Compound, Case, Functional, Remark, Result
Si dangling bond (backed by two Si and one O) with added O near the interface of SiO2 on Si0.75Ge0.25(001) strained to Si, 0.8 Å from interface 2 on the Si0.75Ge0.25 side, HSE, one site in one model; one charge is only metastable; a lower structure may be missing; the passivant also bonds to other atoms; this method missed its lab check, thermodynamic charge transition level ε(+1/0) referenced to the Si0.75Ge0.25 valence band maximum -0.11 eV
N on Si's site near the interface of pseudomorphic Si0.75Ge0.25 on Si(001), "2.4 Å into the Si0.75Ge0.25 from interface 1, at a site bonded to 4 Si", TASK, one site in one model; one charge is only metastable; the same calculation in HSE06 missed its lab check, thermodynamic charge transition level ε(+1/0) referenced to the Si0.75Ge0.25 valence band maximum -0.11 eV
H interstitial near the interface between HfO2/SiO2 and Si0.75Ge0.25(001) strained to Si, "0.3 Å into the amorphous SiO2 from interface 4, the lower (001) face of Si0.75Ge0.25 against SiO2, bonded to 1 O at charge +1, bonded to 1 Si at charge -1", TASK, one site in one model; one charge is only metastable; its rebonding leaves an atom further out short of a bond; not converged with the cell's size; its depth differs with its charge; the same calculation in HSE06 missed its lab check, thermodynamic charge transition level ε(0/-1) referenced to the Si0.75Ge0.25 valence band maximum -1.10 eV